DFT results

r2SCAN predicts that FeSiP6 (C2/m, monoclinic) has an E_f of -0.23 eV per atom.

r2SCAN predicts that Bi2ScO6 (P321) has an E_f of -1.73 eV per atom.

r2SCAN gives CaYMgAl (F-43m, cubic) an E_f of -0.22 eV per atom.

r2SCAN predicts that Eu5SiO4Cl6 (C2/c, monoclinic) has an E_f of -2.98 eV per atom.

r2SCAN predicts that CuGaF6 (R-3, rhombohedral) has an E_f of -2.26 eV per atom.

r2SCAN predicts that LaIr6Ge6 (P6/mmm) has an E_f of -0.34 eV per atom.

r2SCAN gives Li3In3RhO8 (R-3m) an E_f of -1.71 eV per atom.

r2SCAN+rVV10 gives CsRb2BiCl6 (P2_1/c, monoclinic) an E_f of -1.91 eV per atom.

r2SCAN predicts that Ni3PdPt3 (R-3) has an E_f of -0.06 eV per atom.

r2SCAN gives Cs2RbVO4 (P2_1/m, monoclinic) an E_f of -2.35 eV per atom.

r2SCAN predicts that Be2Cm2GeO7 (P-42_1m, tetragonal) has an E_f of -3.00 eV per atom.

r2SCAN+rVV10 gives CsCaTmCl6 (P312, trigonal) an E_f of -2.68 eV per atom.

r2SCAN gives Pd2As (Amm2, orthorhombic) an E_f of -0.31 eV per atom.

r2SCAN+rVV10 gives C7H7LiO4 (P21/c) an E_f of -0.65 eV per atom.

r2SCAN+rVV10 predicts that KCeFeS3 (Cmcm, orthorhombic) has an E_f of -1.57 eV per atom.

r2SCAN gives GdNi3Al9 (R32, rhombohedral) an E_f of -0.54 eV per atom.